LiScPtSn (F-43m) by rMS-RPBEl → formation energy per atom -0.97 eV atom⁻¹
Ba1 Ca1 Zn1 (P4/nmm) by vdW-DF-cx (remark: doubtful: it includes the strain energy of another functional's geometry) → formation energy per atom -0.14 eV atom⁻¹
O8 Sn1 Sr1 V2 (P-3m1) by DFT (r2SCAN) → formation energy per atom -2.56 eV atom⁻¹
CuCoZnGa (F-43m) by MS-PBEl → formation energy per atom -0.16 eV atom⁻¹
Ba2 Cl2 Mg1 S2 (I4/mmm) by DFT (PBEsol) → formation energy per atom -2.13 eV atom⁻¹
Ca1 Co2 Ge2 Y1 (P-3m1) by DFT (PBEsol) → formation energy per atom -0.49 eV atom⁻¹
Cu2 Ir1 Pt1 (Fm-3m) by hybrid DFT (HSE06) (remark: doubtful: it includes the strain energy of another functional's geometry) → formation energy per atom 0.18 eV atom⁻¹
Ir1 Nb1 (P21/m) by SOGGA11 → formation energy per atom -0.60 eV atom⁻¹
TaTiMo2P4 (Pmm2) by DFT (LDA) → formation energy per atom -0.96 eV atom⁻¹
P4 Sn3 (P-43m) by PET-OMat-S (machine-learned potential) → formation energy per atom 0.05 eV atom⁻¹
Al1 Cu1 Rh2 (P4/mmm) by r2SCAN+rVV10 → formation energy per atom -0.56 eV atom⁻¹
Bi1 Li2 Rb1 (Pmmn) by SevenNet-0 (machine-learned potential) → formation energy per atom -0.47 eV atom⁻¹